ZrMgN2 in R-3m, #166, neutral vacant nitrogen site (Vac_N), μ_N at the N-rich limit by r2SCAN -> formation energy 3.75 eV
Cs3Y4Cu6O4I13 in Pmma by PBEsol -> volume 29.9 Å³ per atom